r2SCAN meta-GGA gives ordered GaTe0.25Se0.75 (space group P6_3mc, no. 186) a ΔHf of -0.61 eV per atom.
derived from HSE06, and from the study of self-trapping (r2SCAN+rVV10, with the carrier's self-interaction removed), with any spin-orbit correction predicts that SiBr3F (space group Pnma, no. 62) has a theoretical electron polaron level relative to the valence band maximum, with any spin-orbit correction to Eg of 3.04 eV.
r2SCAN+rVV10 predicts that HfSc2N3 (space group C2/m, no. 12) has an average volume per atom of 11.3 Å³ per atom.
r2SCAN meta-GGA predicts that PdMgLaSi2 (space group P4/nmm, no. 129) has a γ (most stable face and termination) of 1.10 J/m^2.
r2SCAN meta-GGA predicts that Cu2YSi2 (space group I4/mmm, no. 139) has an average volume per atom of 15.6 Å³ per atom.
r2SCAN meta-GGA predicts that Ir6VTi5 (space group Immm, no. 71) has an average volume per atom of 14.7 Å³ per atom.
r2SCAN+rVV10 gives beta-ThSiO4 a magnetic moment of 0.00 Bohr magnetons per atom.
r2SCAN meta-GGA predicts that Ta3S4 (space group P6_3/m, no. 176) has a shear modulus G of 57 GPa and a Young's modulus of 145 GPa.
r2SCAN+rVV10 gives PdLa2Sb2 (space group P6_3mc, no. 186) an average volume per atom of 29.0 Å³ per atom.
G0W0 with the Bethe-Salpeter equation (from r2SCAN) gives ZrGe2O6 (space group C2/c, no. 15) a theoretical optical energy gap from BSE on top of G0W0 of 6.15 eV, a lowest zero-momentum exciton energy EX (G0W0/BSE) of 6.16 eV and a theoretical excitonic binding energy entering the optical bandgap of 0.84 eV.
r2SCAN meta-GGA predicts that SrZr2N3 (space group Pnma) has a ΔHf of -1.52 eV per atom.
r2SCANh gives LaSc15Mo8O48 (space group Fmm2) a theoretical electronic band gap Eg with SOC included of 2.90 eV, a calculated density of 4.59 g/cm³ and an energy relative to competing phases of 82 meV/atom.